DFT results

When Ga5P2AsSb2 [Cm, No. 8] is calculated with SevenNet-0 (machine-learned potential), the formation energy per atom is -0.26 eV atom⁻¹.

We ran LDA on RuCuGa6 [P-6m2, No. 187] (remark: doubtful: it includes the strain energy of another functional's geometry) and found that its formation energy per atom is -0.08 eV atom⁻¹.

Experiment gives Ag2PbGeS4 (phase not stated) a formation enthalpy of -303.6 kJ/mol (298 K, saturated solid solution based on the compound, extrapolated from 240-290 C, EMF). We ran PBE on Ag2PbGeS4 [C2/m, No. 12] and found that its formation energy per atom is -0.15 eV atom⁻¹.

We ran LDA on SrHgAsBr [Pmm2, No. 25] (remark: doubtful: it relaxed to a cell whose proportions differ from the given one's by over 8%) and found that its formation energy per atom is -1.01 eV atom⁻¹.